First-principles data

| Compound | Case | Theory | Remark | Result |
|---|---|---|---|---|
| aqueous PO(OH)2-OPO(OH)2 + HF2⁻ reaction (P–O cleavage, cluster model of phosphosilicate glass) | associative attack at 1 molar etchant, with 3 more water molecules included explicitly | LC-ωPBE-D3(BJ)/SMD//B3LYP-D4 | this method missed its lab check; the change with temperature is unreliable | decadic logarithm of the Eyring–Polanyi rate per bond in s⁻¹ at 80 °C with etchant at 1 mol dm⁻³ -0.9 |
| scission by aqueous OH⁻ of the Sn–N bond in a SnF3-NHSn(OH)3 cluster modeling the oxidized surface of tin nitride | hydrolysis in 1 M etchant with 3 extra explicit solvent waters | r²SCAN-D4/SMD//B3LYP-D4 | this method missed its lab check; the change with temperature is unreliable; rough, as its top isn't a saddle; the metal has fewer neighbors than in many solids, so may react far more easily than its film; the metal may hold too few waters; ωB97M-V's barriers on metals are below measured ones; forms with a further bridge, which can be much lower, were left out | decadic logarithm of the Eyring–Polanyi rate per bond in s⁻¹ at 80 °C with etchant at 1 mol dm⁻³ -1.4 |
| the aqueous cleavage of the Si-O bond of Si(OH)2F-OSiH3 (a cluster model of SiO2) by HF2⁻ | 2 further explicit waters, etchant at 1 mol/L, associative path | ωB97M-V/C-PCM//B3LYP-D4 | this method missed its lab check; the change with temperature is unreliable; rough, as its top isn't a saddle | decadic logarithm of the Eyring–Polanyi rate per bond in s⁻¹ at 80 °C with etchant at 1 mol dm⁻³ 7.0 |
| silicon–silicon bond cleavage of SiH3–SiH3 by F⁻ in water, modelling silicon | associative attack at 1 molar etchant, with 4 more water molecules included explicitly | r²SCAN-D4/SMD//B3LYP-D4 | this method missed its lab check; the change with temperature is unreliable; rough, as its top isn't a saddle | decadic logarithm of the Eyring–Polanyi rate per bond in s⁻¹ at 80 °C with etchant at 1 mol dm⁻³ -1.6 |
| Zr–O bond cleavage in Zr(OH)F2-OZr(OH)3 (a cluster model of ZrO2) by F⁻ in aqueous solution | 3 additional explicit water molecules, 1 M etchant, pathway in which the metal first binds the incoming group | ωB97M-V/C-PCM//B3LYP-D4 | this method missed its lab check; the change with temperature is unreliable; the metal has fewer neighbors than in many solids, so may react far more easily than its film; the metal may hold too few waters; ωB97M-V's barriers on metals are below measured ones; forms with a further bridge, which can be much lower, were left out | decadic logarithm of the Eyring–Polanyi rate per bond in s⁻¹ at 80 °C with etchant at 1 mol dm⁻³ 0.9 |
| aqueous-phase hydrolysis of the Ge-O linkage by water in the Ge(OH)3-OGe(OH)3 cluster representing GeO2 | 6 additional explicit water molecules, pure water, associative mechanism | r²SCAN-D4/SMD//B3LYP-D4 | this method missed its lab check; the change with temperature is unreliable | log10 of the Eyring rate constant per bond (s⁻¹) in pure water at 80 °C 7.9; log10 of the Eyring rate constant per bond (s⁻¹) in pure water at 160 °C 6.5 |
| the aqueous cleavage of the Si-N bond of Si(OH)3-NHSiH3 (a cluster model of silicon nitride) by water | 6 further explicit waters, in pure water, associative path | ωB97M-V/C-PCM//B3LYP-D4 | this method missed its lab check; the change with temperature is unreliable; ωB97M-V's Si-N barriers are far below those from measured etch rates | log10 of the Eyring rate constant per bond (s⁻¹) in pure water at 80 °C -0.3; log10 of the Eyring rate constant per bond (s⁻¹) in pure water at 160 °C 0.2 |
| aqueous-phase Sn–O bond scission by HF + H3O⁺ in the SnO model cluster Sn(OH)-OSnOH | explicit solvation by 3 extra waters, 1 molar etchant in preassociated form, bond from metal to entering group formed first | LC-ωPBE-D3(BJ)/SMD//B3LYP-D4 | this method missed its lab check; the change with temperature is unreliable; rough, as its top isn't a saddle; the metal has fewer neighbors than in many solids, so may react far more easily than its film; the metal may hold too few waters; ωB97M-V's barriers on metals are below measured ones; forms with a further bridge, which can be much lower, were left out | per-bond log10 TST rate (rate in s⁻¹) for 1 M preassociated etchant at T = 80 °C 7.1 |
| aqueous oxidation of the Si-H bond of SiH-H on an edge of a ten-atom cage cut from silicon and capped with H, as on a (100) face (a cluster model of silicon) by ClO⁻ | stepwise oxidation mechanism, 3 additional explicit waters, etchant concentration 1 mol/L | ωB97M-V/C-PCM//B3LYP-D4 | this method missed its lab check; the change with temperature is unreliable; only the oxidant's O transfer was searched, and its Cl transfer may be much faster | decadic logarithm of the Eyring–Polanyi rate per bond in s⁻¹ at 80 °C with etchant at 1 mol dm⁻³ -1.8 |
| aqueous reaction of H3PO4 with Si(NH2)2(OH)–NHSiH3 (a molecular model of silicon nitride) to cleave the Si–N linkage | associative attack at 1 molar etchant, with 6 more water molecules included explicitly | ωB97M-V/C-PCM//B3LYP-D4 | this method missed its lab check; the change with temperature is unreliable; probably overstates the barrier, as another protonated group would leave first; another path, with a much lower barrier, may be taken instead; ωB97M-V's Si-N barriers are far below those from measured etch rates | decadic logarithm of the Eyring–Polanyi rate per bond in s⁻¹ at 80 °C with etchant at 1 mol dm⁻³ 7.3; decadic logarithm of the Eyring–Polanyi rate per bond in s⁻¹ at 160 °C with etchant at 1 mol dm⁻³ 6.6 |
| the aqueous cleavage of the Ta-O bond of TaO(OH)2-OTaO(OH)2 (a cluster model of Ta2O5) by HF2⁻ | 3 further explicit waters, etchant at 1 mol/L, a path on which the metal first binds the new group | r²SCAN-D4/SMD//B3LYP-D4 | this method missed its lab check; the change with temperature is unreliable; the metal has fewer neighbors than in many solids, so may react far more easily than its film; the metal may hold too few waters; ωB97M-V's barriers on metals are below measured ones; forms with a further bridge, which can be much lower, were left out | decadic logarithm of the Eyring–Polanyi rate per bond in s⁻¹ at 80 °C with etchant at 1 mol dm⁻³ 3.6 |
| the aqueous cleavage of the Si-O bond of SiF3-OSi(OH)3 (a cluster model of SiO2) by HF | no further explicit waters, etchant at 1 mol/L, associative path | DLPNO-CCSD(T)/CBS//B3LYP-D4 plus ωB97M-V/SMD solvation | this method missed its lab check; the change with temperature is unreliable | decadic logarithm of the Eyring–Polanyi rate per bond in s⁻¹ at 80 °C with etchant at 1 mol dm⁻³ -5.1 |
| aqueous cleavage of the Si-H bond of SiH2(NH2)-H (a cluster model of hydrogen-rich nitride or polysilazane) by F⁻ | associative attack at 1 molar etchant, with 3 more water molecules included explicitly | DLPNO-CCSD(T)/CBS//B3LYP-D4 plus ωB97M-V/SMD solvation | this method missed its lab check; the change with temperature is unreliable | decadic logarithm of the Eyring–Polanyi rate per bond in s⁻¹ at 80 °C with etchant at 1 mol dm⁻³ 0.3 |
| Si–Ge bond oxidation in Si(GeH3)(SiH3)(OH)-GeH3 (SiGe cluster model) by aqueous H2O2 | stepwise oxidation mechanism, 3 additional explicit waters, etchant concentration 1 mol/L | ωB97M-V/C-PCM//B3LYP-D4 | this method missed its lab check; the change with temperature is unreliable; ωB97M-V's barriers for Ge and SiGe are far above those from measured etch rates | decadic logarithm of the Eyring–Polanyi rate per bond in s⁻¹ at 80 °C with etchant at 1 mol dm⁻³ -3.3 |
| Si–Si bond breaking by F⁻ attack on SiH(SiH3)2-SiH3 in water (cluster model for Si) | associative attack at 1 molar etchant, with 4 more water molecules included explicitly | PBE0-D3(BJ)/SMD//B3LYP-D4 | this method missed its lab check; the change with temperature is unreliable | decadic logarithm of the Eyring–Polanyi rate per bond in s⁻¹ at 80 °C with etchant at 1 mol dm⁻³ -6.1 |
| Si–O bond cleavage in Si(OH)2F-OSi(OH)3 (a cluster model of SiO2) by HF2⁻ in aqueous solution | associative attack at 1 molar etchant, with 6 more water molecules included explicitly | PBE0-D3(BJ)/SMD//B3LYP-D4 | this method missed its lab check; the change with temperature is unreliable | decadic logarithm of the Eyring–Polanyi rate per bond in s⁻¹ at 80 °C with etchant at 1 mol dm⁻³ 5.4 |